{"formula": "reaction MoCp2* → Mo(Cp)* + (Cp)* on Si-terminated Mo3Si(110)", "xc": "RPBE//rev-vdW-DF2", "remark": "this method puts whole depositions too far uphill", "reaction energy (each species adsorbed separately) [eV]": -1.45}
{"formula": "bare Rh(111)", "case": "Cl atom (in Cl3Ti; bonded to Ti) of the adsorbed product of the step TiCl4 → TiCl3* + Cl*, coverage 1.01 per nm²", "xc": "r²SCAN+rVV10", "remark": "the product may have lower forms", "bond length Cl-Ti [Å]": 2.22, "height above the adsorbate-free surface's top heavy atom [Å]": 3.6}
{"formula": "freestanding (100)-oriented film of θ-phase Al2O3 (C2/m, 4 cation layers thick)", "case": "indices in the a, b, c = 11.8, 2.9, 5.6 Å setting, adsorbate-free", "xc": "r²SCAN+rVV10", "remark": "this method missed its lab check", "change from the bulk in the spacing between cation layers 1 and 2 (counted from the surface, mean of both faces) [%]": -0.1, "change from the bulk in the spacing between cation layers 2 and 3 (counted from the surface, mean of both faces) [%]": -1.5}
{"formula": "monoclinic zirconium oxide", "xc": "PBEsol", "distance from Zr to O (the nearest O) [Å]": 2.05, "stretching force constant between Zr and O (the nearest O) [eV/Å²]": 6.1, "distance from Zr to O (the 2nd nearest O) [Å]": 2.06, "stretching force constant between Zr and O (the 2nd nearest O) [eV/Å²]": 5.7, "distance from Zr to O (the 3rd nearest O) [Å]": 2.15, "stretching force constant between Zr and O (the 3rd nearest O) [eV/Å²]": 3.6}
{"formula": "amorphous InGaZnO4 of low density (5.24 g/cm³)", "case": "In atom (bonded to 5 O; to 6 O without the defect; 2.66 Å from the defect) at an O vacancy (charge +2; the missing O was bonded to 2 In and 2 Zn; nearest metals In at 2.4 Å, Zn at 2.4 Å, Zn at 2.5 Å, In at 2.7 Å and Ga at 3.4 Å)", "xc": "LAK on r²SCAN geometries", "remark": "such values missed their lab check, which had only other elements; a learned potential made the glass", "quadrupole coupling C_Q of ¹¹⁵In [MHz]": 285}
{"formula": "gas-phase reaction e + PtF → Pt⁺ + F + 2e", "xc": "B2GP-PLYP-D3(BJ)//ωB97X-D3(BJ)", "remark": "not checked against measurements; includes a large, rough spin-orbit shift", "thermochemical threshold energy at 0 K [eV]": 12.34}
{"formula": "CoSi2 (fluorite, C1), Σ11 (113)[1-10] symmetric tilt GB, W on Co site", "case": "one impurity atom per 0.94 nm²", "xc": "r2SCAN", "remark": "not checked against measurements; the fracture surfaces are metastable; the host has moments that may be an artifact", "Rice-Wang change in the work of separation per solute atom (negative if embrittling) (solute at its most stable site on either fracture surface) [eV]": -0.15, "change in the work of separation per area (solute at its most stable site on either fracture surface) [J/m²]": -0.03, "free-surface segregation energy from a substitutional site in bulk CoSi2 (negative if bound) (solute at its most stable site on either fracture surface) [eV]": -2.03}
{"formula": "Al(CH3CH(CH2)CH3)(CH3CH(CH3)O) adsorbed on Al-terminated γ-TiAl(110)", "xc": "RPBE//rev-vdW-DF2", "remark": "the same calculation in rev-vdW-DF2 missed its lab check", "formation energy (against Al(s), CH4(g), H2O(g) and H2(g)) [eV]": 4.23}
{"formula": "cubic wolfram (W)", "sg": "Pm-3n", "case": "substitutional Ru (RuW), lowest-energy inequivalent site", "xc": "PBEsol on r²SCAN geometries", "remark": "not checked against measurements", "solution energy (against bulk Ru) [eV]": -0.04}
{"formula": "hydroxylated α-cristobalite SiO2(101) (single silanols, 4.9 OH/nm²)", "case": "band of the O-H stretch of weakly hydrogen-bonded OH bonded to Si (2 modes per cell) at the reacting site before the step O-H* + HfBr4 → O-HfBr3* + HBr, A_cell = 1.6 nm²", "xc": "rev-vdW-DF2", "mean length of the stretching bonds [Å]": 0.981}
{"formula": "polar orthorhombic hafnium dioxide", "sg": "Pca2_1", "case": "Mo interstitial (Mo_i)", "xc": "HSE06", "remark": "a lower state may be missing; less sure for a partly filled d or f shell; an unsure finite-size correction; the host's gap may be too narrow; this method missed its lab check", "transition level above valence band (+6/+5) [eV]": 0.91, "transition level below conduction band (+6/+5) [eV]": 5.16}
{"formula": "BH3(ads) on clean Ru(0001)", "case": "non-dissociative adsorption, θ = 0.99 nm⁻²", "xc": "r²SCAN+rVV10", "net Bader charge on the adsorbate [e]": -0.30, "work function change on adsorption [eV]": -0.20}
{"formula": "free-standing InSe monolayer with Ge at the Se site", "xc": "r²SCAN+rVV10", "most stable charge with Fermi level in mid gap [e]": 0.00}
{"formula": "aqueous [Ni(OH)2(H2O)4]", "case": "octahedral, triplet", "xc": "B3LYP-D4/C-PCM with no outer waters", "O-H bond length of the most positive H [Å]": 0.971, "zero-point energy [kJ/mol]": 319.6, "coordination number of Ni": 6}
{"formula": "unimolecular gas-phase decomposition of MnI(CO) to MnI + CO", "xc": "r²SCAN-D4//ωB97X-D3(BJ)", "remark": "not checked against measurements", "bond dissociation energy at 0 K [eV]": 0.97}
{"formula": "CNH2* ⟶ CNH* + H* at the Si-terminated (011) facet of IrSi (lattice constants b < a < c)", "xc": "optB88-vdW//rev-vdW-DF2", "remark": "not checked against measurements", "reaction energy (each species adsorbed separately) [eV]": -0.06}
{"formula": "solution-phase equilibrium [Fe(NH3)2(H2O)4]²⁺ ⇌ [Fe(NH3)2(OH)(H2O)2]⁺ + H⁺ + H2O (solvent: water)", "xc": "r²SCAN-D4/SMD//B3LYP-D4 with no outer waters and a literature proton hydration energy", "remark": "the same calculation in ωB97M-V/SMD missed its lab check; the method's mean absolute error on like measurements is 4.0 log units", "pKa at 25 °C": 7.8}
{"formula": "a-InGaZnO (In:Ga:Zn = 5:1:6)", "case": "In atom (bonded to 5 O at 2.03 to 2.21 Å), pristine structure from quench run 4", "xc": "LAK on r²SCAN geometries", "remark": "such values missed their lab check, which had only other elements; a learned potential made the glass", "quadrupole coupling C_Q of ¹¹⁵In [MHz]": 377}
{"formula": "gaseous MoCl4(OEt)⁻", "case": "triplet, anion of: tetrachloro(ethoxo)molybdenum", "xc": "PBE0-D3(BJ)//ωB97X-D3(BJ)", "remark": "the singlet is spin-contaminated, so the true gap is probably about twice this", "electronic energy of the singlet relative to the triplet [eV]": 0.35}
{"formula": "a-InGaZnO (In:Ga:Zn = 3:1:2)", "case": "O atom (neighbours Zn at 1.91 Å (which has 4 O), Zn at 1.96 Å (4 O), In at 2.21 Å (6 O), In at 2.37 Å (6 O)), defect-free, melt-quenched sample 2, broadened by 1 eV, energy scale aligned to the experimental peak of ZnO", "xc": "r²SCAN with half a core hole", "remark": "such values missed their lab check; a learned potential made the glass", "onset of the O K-edge absorption (where the cross-section reaches 0.25 Mb) [eV]": 531.76, "centroid of the O K-edge absorption (over 528 to 548 eV) [eV]": 538.46, "peak energy of the O K-edge absorption (1st of 3 peaks) [eV]": 533.8, "peak energy of the O K-edge absorption (2nd of 3 peaks) [eV]": 537.1, "peak energy of the O K-edge absorption (3rd of 3 peaks) [eV]": 544.5}
{"formula": "gas-phase dissociative electron attachment e⁻ + AsCl2(OEt) → AsCl(OEt)⁻ + Cl", "xc": "CCSD(T)//ωB97X-D3(BJ)", "remark": "not checked against measurements", "thermochemical threshold energy at 0 K [eV]": 2.00}
{"formula": "perovskite LaScO3", "case": "(110) film at +2% biaxial strain, space group Pnma", "xc": "r²SCAN+rVV10", "remark": "not checked against measurements", "share of O in the valence band edge": 0.94, "share of Sc in the conduction band edge": 0.58, "share of La in the conduction band edge": 0.38}
{"formula": "gaseous Ru(cod)(CO)3", "case": "name: tricarbonyl(1,5-cyclooctadiene)ruthenium", "xc": "B2GP-PLYP-D3(BJ)//ωB97X-D3(BJ)", "remark": "not checked against measurements", "vertical ionization energy [eV]": 7.85, "adiabatic ionization energy [eV]": 7.01, "adiabatic electron affinity (the anion is rearranged) [eV]": 0.50, "anion vertical detachment energy (the anion is rearranged) [eV]": 1.74}
{"formula": "hexagonal aluminium nitride (AlN)", "sg": "P6_3mc", "case": "interstitial He atom at the (11-20) PSF, 1/2[1-101] shift, net charge 0 in units of the elementary charge", "xc": "HSE06 on r²SCAN geometries", "remark": "not checked against measurements", "segregation energy (on the lowest site in the fault, negative if bound) [eV]": -1.067}
{"formula": "gas-phase reaction Ta(CF3)Cl4 → TaCl4 + CF3", "xc": "ωB97M-V//PBE0-D3(BJ)", "bond dissociation enthalpy at 298 K [kJ/mol]": 198.0, "Gibbs energy of reaction at 298 K and 1 bar [kJ/mol]": 144, "Gibbs energy of reaction at 500 K and 1 bar [kJ/mol]": 107, "Gibbs energy of reaction at 700 K and 1 bar [kJ/mol]": 72}
{"formula": "gaseous Se(OEt)", "case": "name: ethoxoselenium", "xc": "CCSD(T)//ωB97X-D3(BJ)", "remark": "not checked against measurements", "vertical ionization energy [eV]": 8.75, "adiabatic ionization energy [eV]": 8.57, "vertical electron affinity [eV]": 1.59, "adiabatic electron affinity [eV]": 1.87, "anion vertical detachment energy [eV]": 1.97}
{"formula": "(0001) face of beta-Si3N4 bearing 6.0 NH2 and 6.0 NH species per square nanometre", "case": "C atom (bonded to 3 F and C; C-F 1.34 to 1.35 Å, C-C 1.53 Å) of intact adsorbed hexafluoroacetylacetone (enol), adsorbed at a surface density of 0.67 × 10¹⁴ per cm²", "xc": "r²SCAN ΔSCF on r²SCAN+rVV10 geometries", "remark": "not checked against measurements; at best metastable, as a reacted form is lower; less sure, as electrons probably drifted into a level that the hole pulls down", "core-level C 1s binding-energy shift (relative to C bonded to 3 F and C in gaseous Hhfac, 1.32, 1.34, 1.35 and 1.54 Å from its heavy neighbours) [eV]": -3.16, "final-state (screening) part of the C 1s shift (relative to C bonded to 3 F and C in gaseous Hhfac, 1.32, 1.34, 1.35 and 1.54 Å from its heavy neighbours) [eV]": -0.92}
{"formula": "gas-phase dissociative electron attachment e⁻ + SiMe3F → SiMe2F + CH3⁻", "xc": "ωB97M-V//ωB97X-D3(BJ)", "remark": "not checked against measurements", "thermochemical threshold energy at 0 K [eV]": 4.07}
{"formula": "gas-phase dissociation BF3(NHMe2) → BF3 + HNMe2", "xc": "CCSD(T)//ωB97X-D3(BJ)", "remark": "not checked against measurements", "bond dissociation energy at 0 K [eV]": 1.22}
{"formula": "polar orthorhombic (Pca21) ZrO2 with Mo on 12.5% of the cation sites and compensating vacancies on 6.25% of the cation sites", "case": "stress-free, one quasi-random Zr26Mo4O64 cell, single domain, axis 1 the long one and 3 along the polarization as counted from fluorite", "xc": "r²SCAN+rVV10", "remark": "functionals disagree widely", "clamped-ion piezoelectric constant e33 [C/m²]": 0.54, "internal-strain part of the piezoelectric constant e33 [C/m²]": -2.19}
{"formula": "Ca-Si co-doped h-BN-like AlN (8.33% Ca, 8.33% Si of cation sites), constrained to be planar", "case": "lattice-matched in plane to wurtzite (0001), biaxially strained by -1%, one SQS supercell (Al40Ca4Si4N48)", "xc": "HSE06 on r²SCAN+rVV10 geometries", "remark": "not checked against measurements", "energy relative to the wurtzite film [meV per formula unit]": 543.5}
{"formula": "gaseous SiCl2Br2", "case": "name: dibromodichlorosilane", "xc": "PBE0-D3(BJ)//ωB97X-D3(BJ)", "vertical ionization energy [eV]": 10.61, "adiabatic ionization energy [eV]": 10.29}